Compound, Space group, Case, Functional, Remark, Result
SiO2 on Si(110), -, "Si dangling bond (backed by three Si, a centre of the Pb family) near the interface, 0.7 Å into the Si from interface 2, total charge 0, reaction: Si• + H2O → Si-OH + H", r2SCAN + harmonic transition-state theory, "one path at one site in one model; the bonds that change differ from those named; the released atom ends up bonded, not free; the products have a lower arrangement; only H's modes are counted; no tunnelling; not checked against measurements", "reverse-rate isotope ratio, H over D, at T = 125 °C 2.1; reverse-rate isotope ratio, H over D, at T = 400 °C 1.7"
amorphous In-Ga mixed oxide with a molar In-to-Ga ratio of 1:5, -, "O atom (neighbours Ga at 1.85 Å (which has 4 O), Ga at 1.99 Å (5 O), In at 2.15 Å (6 O); 2.32 Å from the defect) at interstitial H (charge -1; as H on metal; nearest metals Ga at 1.6 Å, Ga at 2.0 Å, Ga at 2.4 Å, In at 3.1 Å and Ga at 3.2 Å)", r²SCAN, such values missed their lab check; a learned potential made the glass; usually not the lowest form at this charge, ¹⁷O quadrupolar coupling constant C_Q 5.76 MHz; quadrupole asymmetry parameter η 0.84
diamond cubic Si, Fd-3m, "Au on Si's site next to interstitial H, charge 0, spin 1, about Cs symmetry, nucleus: Si with 4 Si at 2.35 to 2.36 Å, 3.77 Å from the atom with the most spin, mean of 2 alike", DD-PBE0 on HSE06 geometries, the ground state is unsure; the isotropic part lacks core polarization, isotropic part of the ²⁹Si hyperfine tensor -8.85 MHz; A_dip(²⁹Si) (A∥ = A_iso + 2A_dip) -2.22 MHz
beta-silicon nitride, No. 176, "Ag replacing Si, net magnetization 4 μB (q = +1), 3 μB (q = 0)", r²SCAN, the spin is unsure; one charge would lose its carrier to a band; such values missed their lab check, "effective vibrational quantum ħΩ at charge +1 along the generalized coordinate Q between charge states +1 and 0 24 meV; Franck–Condon shift dFC in charge state 0, from the geometry of charge state +1 0.31 eV; HR factor, q = 0, starting at the q = +1 geometry 4.9; effective vibrational quantum ħΩ at charge 0 along the generalized coordinate Q between charge states +1 and 0 32 meV; spectral width of the emission at T = 0 K (e⁻ capture, initial q = +1) 0.42 eV"
splitting of surface-bound AlH2(N(CH3)2) into surface-bound AlH2 and N(CH3)2 fragments on the (110) face of molybdenum, -, -, optB88-vdW//rev-vdW-DF2, the same calculation in rev-vdW-DF2 missed its lab check, activation energy (Ea) relative to the adsorbed reactant state 0.45 eV; transition-state energy referenced to the vapour-phase reactant -2.63 eV
"hydroxylated monoclinic HfO2(-111), with 2.3 terminal OH and 2.3 bridging OH per nm²", -, "Si atom (in C6H15O3Si; bonded to 3 O, and to 2 O of the surface) of the adsorbed product of the step O-H* + Si(OEt)4 → O-Si(OEt)3* + EtOH, coverage 0.76 per nm²", PBEsol ΔSCF on r2SCAN+rVV10 geometries, "its lab check passed, but had no case like this; the product may have lower forms", "Si 2p3/2 BE (vs. E_vac of the adsorbate-free surface, one-point calibration to experiment) 106.94 eV"
amorphous WO3 with 4.1 OH/nm² (model of the native oxide on W), -, "reaction O-H* + MoO2Br2 → O-MoOBr2(OH)*, simulation cell cross-section 1.46 nm²", r2SCAN+rVV10, one patch of a glass that a learned potential made, "qB(reacting Mo, TS) from Bader charge analysis 2.47 e"
amorphous In-Ga-Zn-O (In:Ga:Zn = 5:1:3), -, "O vacancy (charge +1; the missing O was bonded to 3 In and 1 Zn; nearest metals Zn at 1.8 Å, In at 2.2 Å, In at 2.3 Å, In at 2.5 Å and In at 3.6 Å)", HSE06, not checked against measurements; a learned potential made the glass; it may ionize in a larger cell, energy of charge state q minus the mean energy of states q−1 and q+1 (q is never stable when positive) 0.25 eV